Computed values

Q: What does r2SCAN+rVV10 give for one H2O molecule on free-standing pristine monolayer InSe (in the physisorbed state)?
A: The calculated Γ–Γ electronic gap with 64 membrane atoms per supercell is 2.13 eV.

Q: What does HSE06-D3(BJ) on r2SCAN+rVV10 geometries give for one Kr atom on free-standing pristine hexagonal bilayer SiO2 (in its physisorption well)?
A: The calculated Γ–Γ electronic gap with 84 membrane atoms per supercell is 7.34 eV.

Task: estimate the r2SCAN+rVV10 result for one Cl2 molecule on freestanding O-doped porous monolayer h-BN (one N and the three adjacent atoms removed, O substituting for the 6 rim atoms) (in its well within the opening).
Answer: calculated Γ–Γ electronic gap with 68 membrane atoms per supercell 3.15 eV

Task: estimate the HSE06-D3(BJ) on r2SCAN+rVV10 geometries result for one Ar atom on free-standing monolayer h-BN with a ten-atom hole (two fused rings) whose 8 rim atoms each carry one H (the relaxed defect's two sides differ, and one is called the upper, in its physisorption well on the upper side).
Answer: calculated Γ–Γ electronic gap with 94 membrane atoms per supercell 5.63 eV

Q: What does HSE06-D3(BJ) on r2SCAN+rVV10 geometries give for one Kr atom on free-standing monolayer h-BN with a triangular nine-atom hole (six B and three N) whose 9 rim atoms each carry one H (in the physisorbed state)?
A: The calculated Γ–Γ electronic gap with 96 membrane atoms per supercell is 5.28 eV.

Task: estimate the HSE06-D3(BJ) on r2SCAN+rVV10 geometries result for one N2 molecule on free-standing monolayer 1H-MoS2 with one Mo vacancy (chemisorbed) (remark: one such state, which may not be the lowest).
Answer: calculated Γ–Γ electronic gap with 80 membrane atoms per supercell 0.72 eV

Task: estimate the HSE06-D3(BJ) on r2SCAN+rVV10 geometries result for one Cl2 molecule on free-standing pristine hexagonal bilayer SiO2 (in its well within the opening).
Answer: calculated Γ–Γ electronic gap with 84 membrane atoms per supercell 4.79 eV

Task: estimate the r2SCAN+rVV10 result for one O atom on free-standing monolayer 1H-MoS2 with O in place of one S of the upper face (where it lands from above).
Answer: calculated Γ–Γ electronic gap with 81 membrane atoms per supercell 1.69 eV

Task: estimate the r2SCAN+rVV10 result for the system of one He atom and a single unsupported 1H-MoS2 sheet without defects (saddle-point configuration for penetration).
Answer: calculated Γ–Γ electronic gap with 81 membrane atoms per supercell 0.80 eV